First-principles data

TASK on r2SCAN geometries predicts that 4H-SiC (P63mc) doped with zinc to 1.3×10²¹ cm⁻³ (2.78% of the carbon sites) (neutral dopant in a periodic supercell, hexagonal site with 4 Si neighbors, undoped r2SCAN lattice parameters, 3m site symmetry, without SOC) (remark: not checked against measurements; another form is close in energy, and other methods may prefer it) has a calculated change in the band gap on doping (between the host-like band edges) of 0.215 eV.
LAK on r2SCAN geometries gives hafnium-doped In₂O₃ (Ia-3) containing 4.8×10²⁰ cm⁻³ of substitutional Hf_In (1.56% of that sublattice) (ordered neutral dopants, site CN = 6 (O neighbors), undoped-host lattice (r2SCAN), site sym. 2, w/o SOC) (remark: the same calculation in HSE06 missed its lab check; another form is close in energy, and other methods may prefer it) a calculated change in the band gap on doping (between the host-like band edges) of 0.039 eV.